Q: What does r2SCAN give for a neutral Hf-on-Ir antisite in HfIrAl5 in P4/mmm (56-atom cell)?
A: The density of states within about 0.4 eV of the Fermi energy is 0.348 states/eV per atom.

As measured, ZnGeN2 (Pna21) has a band gap of 3.2 eV.
Task: estimate the HSE06 result for orthorhombic ZnGeN2 in Pna21.
Answer: calculated largest Eg near the Fermi energy 3.292 eV and calculated HOMO-LUMO energy gap ΔEHL 3.292 eV

Q: What does GAM give for Pt substituting for Ni (Pt(Ni)) in Rh₃Ni in Pm-3m, cubic (1 in 8)?
A: The density of states within about 0.4 eV of the Fermi energy is 1.333 states/eV per atom, the spin polarization near EF is -20.10 % and the maximum site-projected spin moment is 0.968 μ_B.

Task: estimate the r2SCAN result for a neutral Cl-on-Pd antisite in K2PdF3Cl in Amm2 (28-atom cell).
Answer: total spin magnetic moment of the cell 1 μ_B and maximum site-projected spin moment 0.176 μ_B